First-principles data

Formula	Functional	Remark	Relative energy with respect to the bulk rutile phase (P42/mnm) [meV per cation]
bulk brookite (Pbca) TiO2	r2SCAN on r2SCAN+rVV10 geometries	not checked against measurements; these methods wrongly put other TiO2 phases below rutile	-28.7